DFT results

HSEsol predicts that the Co-Pt-Cu compound CoPtCu<sub>5</sub> in R3m has a magnetic moment of 0.30 μ_B/atom. In the lab, MnSe2 (P-3m1) shows a saturation moment per atom of 1.3 μB (monolayer, film, approximate, MBE-grown on GaSe-seeded GaAs). r²SCAN predicts that manganese diselenide in Cmmm has a magnetic moment of 0.00 μ_B/atom.